formula, space group, functional, refractive index at long wavelengths, electronic permittivity, refractive index at 589 nm, birefringence at long wavelengths, birefringence at 589 nm, Abbe number
HoNa3Br6, R3, r²SCAN+rVV10 shifted to the HSE06 gap, 1.75, 3.07, 1.78, 0.001, 0.002, 32